Computed values

With ωB97M-V/C-PCM//B3LYP-D4, we obtain for the reaction Cl2 + SiF2(SiH3)2 → SiF2Cl(SiH3) + SiH3Cl in aqueous solution (pure water as a continuum only, non-dissociated solutes at 1 mol/L) (remark: checked against only a few measurements) a Gibbs energy of reaction at 25 °C of -385.2 kJ/mol.

With DLPNO-CCSD(T)/CBS//B3LYP-D4 plus ωB97M-V/SMD solvation, we obtain for the reaction H2O2 + GeHF2(GeH3) → H2O + GeF2(OH)(GeH3) in aqueous solution (pure water as a continuum only, non-dissociated solutes at 1 mol/L) (remark: checked against only a few measurements) a Gibbs energy of reaction at 25 °C of -397.1 kJ/mol.